Simulation summary

| compound | symmetry | method | remark | result |
|---|---|---|---|---|
| NbInB2O6 | Pmn21 | r2SCAN | - | electrons per atom (filled shells, B 2p) 1.0; band centre from the valence band top (filled shells, B 2p) -5.59 eV; electrons per atom (filled shells, O 2p) 4.9; band centre from the valence band top (filled shells, O 2p) -3.74 eV |
| Al4PdRhSc2 | Amm2 | r2SCAN | metallic, and in good metals electrons carry most of the heat | bulk over shear modulus 2.16; longitudinal sound speed 6.14 km/s; transverse sound speed 3.28 km/s; mean sound speed 3.67 km/s; Debye temperature 423 K; minimum lattice thermal conductivity 1.1 W/(m K) |